First-principles data

Crystal & Symmetry & Case & Functional & Result & experiment \\
\hline
MgZnO2 & P3m1, No. 156 & (11-20) surface, film thickness 4.9 Å & HSE & IP 6.80 eV & - \\
CdI2-type SnSe2 & - & - & LDA (VWN) & calculated direct band gap 0.622 eV & smallest direct gap = 1.97 eV (CdI2 type, single crystal, 77 K, allowed direct transitions, optical absorption edge) \\